formula & space group & theory & remark & bulk over shear modulus & longitudinal sound speed [km/s] & transverse sound speed [km/s] & mean sound speed [km/s] & Debye temperature [K] & minimum lattice thermal conductivity [W/(m K)] \\
\hline
NbIrB3 & Cmcm & r²SCAN & metallic, and in good metals electrons carry most of the heat & 1.91 & 6.99 & 3.88 & 4.32 & 606 & 1.8 \\